Calculated properties

Task: estimate the PBEsol result for PdNiGeSi (P21/m).
Answer: atomic volume 13.9 Å3/atom

Q: What does PBE give for La₄Sc₃InO₁₂ (P1̄, No. 2) (remark: doubtful)?
A: The direction-averaged hole mass mh (harmonic mean) is 1.504 m_e.

Task: estimate the PBE result for AlGa₂P₃O₁₂ (C2, No. 5).
Answer: electron effective mass 0.58 m_e

Task: estimate the HSE06 result for a neutral vacant As site (site 1 of 4) in In₅PAs₄ (Cm, No. 8) (30-atom supercell).
Answer: computed maximum bandgap in the neighbourhood of the Fermi energy 0.319 eV, computed energy gap between occupied and unoccupied states 0.000 eV, M_tot per cell 1 Bohr magnetons and maximum local spin moment 0.115 Bohr magnetons

Q: What does B3LYP give for Pb substituting for Sc (9-fold site) in ScSbSeTe₂ (Cm, No. 8) (1 in every 6 substituted)?
A: The maximum local spin moment is 0.084 Bohr magnetons.

Q: What does PW91 give for the (001) surface of Ag2CO3 (P21/m) (5.0 Å film) (remark: doubtful: it includes the strain energy of another functional's geometry)?
A: The surface energy σ is 0.43 J/m².

Q: What does r2SCAN give for neutral O at an interstitial site in Si₃C (P3m1, No. 156) (36-atom supercell)?
A: The electronic DOS in a window of about ±0.4 eV centered on the Fermi energy is 0.182 states/eV per atom.

Q: What does PBEsol give for Ga₅AlP₃As₃ (Pm, No. 6)?
A: The atomic volume is 21.4 Å3/atom.

Q: What does PBE give for the (110) surface of Ti (Fm-3m) (17.2 Å film)?
A: The electronic DOS in a window of about ±0.2 eV centered on the Fermi energy is 1.605 states/eV per atom.

Task: estimate the PW91 result for the (110) surface of niobium nitride (NbN) (I4₁md, No. 109) (7.2 Å thick film).
Answer: E_vac − E_VBM 2.84 eV

Task: estimate the HSE06 result for As substituting for S (next to 3 Ti) in HfTiS₄ (P3̄m1, No. 164) (1 in every 16 substituted) (remark: doubtful).
Answer: M_tot per cell 0.003 Bohr magnetons and maximum local spin moment 0.006 Bohr magnetons

Task: estimate the PBE result for a neutral Ga antisite on the Al site (site 1 of 3) in InGa₂Al₃N₆ (Cm, No. 8) (36-atom supercell).
Answer: mean outward NN displacement Δr around the defect 0.053 Å and largest displacement of a host atom 0.059 Å